r²SCAN run on Pd6AsS (P21/c), (001) surface finished: non-dissociative H2 adsorption energy with the r2SCAN functional = -0.39 eV
r²SCAN+rVV10 run on ZnBe4Se5 (C2) finished: net magnetization = 0.0 μB/atom